First-principles data

Crystal  Symmetry  System  Method  Remark  Result
yttrium lead germanide YPbGe  Pm, no. 6  -  DFT-PBEsol  -  frequency of the highest optical mode at Γ in the computed cell 186.6 cm⁻¹; mixing energy relative to YGe2 and YPb2 in the Cmcm structure 70.80 meV/atom
La2SbAs  R-3m, no. 166  -  DFT (r2SCAN)  -  average DOS within approximately ±0.2 eV of the Fermi level 0.071 states/eV per atom
BaCaAu2P2  P-3m1  -  DFT-PBEsol  -  elastic tensor component C44 34.57 GPa; VRH Poisson's ratio 0.267; speed of sound (longitudinal, polycrystalline) 4.006 km/s; polycrystalline shear wave velocity 2.257 km/s; elastic Debye temperature θD 265.3 K
KRbLaYTe2S2  P2/m, no. 10  -  EV93  -  harmonic average of the effective mass of holes over crystal directions 0.487 mₑ
Sr2BeAs2  Cmc21  -  WC  doubtful: it includes the strain energy of another functional's geometry  E_f -0.9 eV/atom
magnesium cyanamide  R-3m, no. 166  (11-20) in-plane biaxial strain of +1%  mBEEF  -  calculated bandgap energy 4.4 eV
Al2ScPd2  C2/m  -  PET-MAD-S 1.6 (machine-learned potential)  -  E_f -0.8 eV/atom
ZrRuTe  F-43m  +2.4% uniaxial strain along [111], other dimensions held  N12  -  minimum optical phonon frequency ω_min at the Γ point (imaginary modes negative) 174.6 cm⁻¹